PBEsol gives calcium mercury germanide (CaHgGe) in #62 a formation energy of -0.53 eV per atom. LDA+U predicts that RuAg2O2F4 in C2/m has an atomic volume of 12.8 Å3/atom. rMS-RPBEl predicts that the Ti-W-Mo-Al compound TiW2Mo4Al in #166 (R-3m site ordering, fraction of unlike pairs = 50%) has a density of electronic states g(E) within roughly 0.4 eV on either side of the Fermi level of 0.888 states/eV per atom. HSE06 gives titanium tin oxide (TiSn3O8) in #71 ((001) plane strained biaxially by -2%) an electron effective mass of 1.16 mₑ. r2SCAN gives nickel silicide (Ni5Si) in #65 (FM state) a density of electronic states g(E) within roughly 0.4 eV on either side of the Fermi level of 0.818 states/eV per atom, a degree of spin polarisation around EF of -44.81 % and a largest local spin magnetic moment μ_spin of 0.406 μ_B. EAM (force field) gives the Co-Pd compound Co2Pd7 in #162 an elastic constant C44 of 52.21 GPa, a Poisson's ratio from the Hill-averaged bulk and shear moduli of 0.366, an aggregate compressional wave velocity VP of 4.987 km/s, a transverse elastic wave velocity in the polycrystal of 2.291 km/s and a Debye temperature derived from elastic moduli of 318.5 K. r2SCAN predicts that the Hf-Ir-Pd-In compound Hf3IrPdIn3 in #174 ((11-20) plane strained biaxially by +1%) (remark: doubtful) has a ΔE vs. the undeformed cell of 2.418 meV atom⁻¹. SCAN predicts that the Ni-Cu-Al compound Ni2Cu4Al9 in #164 has a density of electronic states g(E) within roughly 0.4 eV on either side of the Fermi level of 0.226 states/eV per atom. LDA predicts that the Ta-V-Rh-Ni compound TaV2Rh3Ni6 in #12 ((100) in-plane biaxial strain of +4.5%, no out-of-plane cell relaxation) has a density of electronic states g(E) within roughly 0.4 eV on either side of the Fermi level of 1.058 states/eV per atom. vdW-DF2 gives In5Ga2PSb6 in #160 ((0001) plane strained biaxially by +1%) an atomic volume of 36.9 Å3/atom. BEEF-vdW predicts that strontium calcium yttrium telluride (SrCa2YTe4) in #10 has a density of electronic states g(E) within roughly 0.2 eV on either side of the Fermi level of 0.340 states/eV per atom. r2SCAN gives zirconium cobalt arsenide (Zr2CoAs2) in #194 a formation energy of -1.04 eV per atom. r2SCAN predicts that YSiGe in P6/mmm has a calculated band gap of 0.00 eV. PBEsol predicts that Cs2CrClBr5 in I4mm (+2.4% biaxial strain in the (001) plane, other dimensions held) has a calculated band gap of 0.00 eV. PBEsol predicts that the Ca-Ir-Sn compound CaIr2Sn7 in #139 has a formation energy of -0.34 eV per atom. MS1 predicts that niobium tantalum iridium oxide (Nb2TaIrO8) in #44 has an atomic volume of 11.6 Å3/atom. r2SCAN predicts that BaSrCuP2 in Cmc21 has a formation energy of -0.92 eV per atom. r2SCAN gives Li2ZnSiS4 in #82 an elastic constant C33 of 65.46 GPa, an elastic constant C44 of 36.44 GPa, a Poisson's ratio from the Hill-averaged bulk and shear moduli of 0.291, an aggregate compressional wave velocity VP of 5.625 km/s, a transverse elastic wave velocity in the polycrystal of 3.053 km/s and a Debye temperature derived from elastic moduli of 377.2 K. vdW-DF predicts that lanthanum gold sulfide (LaAuS2) in #58 has a calculated band gap of 1.88 eV. PET-OMat-S (machine-learned potential) gives the Ru-Al-Co compound RuAl3Co2 in #156 (remark: without LO-TO splitting) an ω_max(Γ) of 355 cm⁻¹. r2SCAN gives the Nb-Ru-Co-Ga compound NbRuCoGa in #216 a magnetic moment of 0.25 Bohr magnetons per atom. SevenNet-l3i5 (machine-learned potential) predicts that uranium iridium germanide (UIr6Ge6) in #191 (remark: not the ground state) has a polycrystalline shear modulus in the Voigt-Reuss-Hill approximation of 46.64 GPa, a VRH-averaged elastic modulus E of 129.8 GPa, an elastic constant C11 of 273.0 GPa, an elastic constant C12 of 178.6 GPa, an elastic constant C13 of 134.0 GPa and an elastic constant C33 of 362.0 GPa. PBE0@PBE predicts that an isolated sheet of Tl3Ga3Se4Te2 has a calculated band gap of 1.75 eV. LDA gives Cr2Se2ClI in #25 ((001) plane strained biaxially by +3%) a magnetic moment of 1.00 Bohr magnetons per atom.